Computed values

SevenNet-l3i5 (machine-learned potential) predicts that BaNbO₃ (barium niobium oxide) [P6₃/mmc, no. 194] has an elastic constant C44 of 57.98 GPa, a Hill-averaged Poisson ratio of 0.319, a longitudinal wave speed cL in a polycrystal of 5.821 km s⁻¹, a vt (polycrystal) of 3.004 km s⁻¹ and a Debye temperature derived from elastic moduli of 408.1 K.
SevenNet-0+D3(BJ) (machine-learned potential) gives ZrHfS₃Se [Pm, no. 6] a GH of 23.14 GPa, a Hill Young's modulus EH of 58.54 GPa and a Hill-averaged Poisson ratio of 0.265.